When near-interface oxygen vacancy in a-ZrO₂/a-Al₂O₃ (4.2 Å into the amorphous Al2O3 from interface 2, at a site bonded to 3 Al) is calculated with HSE (remark: one site in one model; one charge is only metastable; includes a wider rearrangement of the stack; a lower structure may be missing; this method missed its lab check; includes rebonding), the unrelaxed trap level (+1 → +2, initial-state geometry) above the valence band top of amorphous ZrO₂ is 1.61 eV, the E(q = +2, geometry of q = +1) − E(q = +2, relaxed geometry) is 3.68 eV and the offset ΔQ of the potential energy minima in the configuration coordinate diagram, +2/+1 is 15.7 amu^½ Å.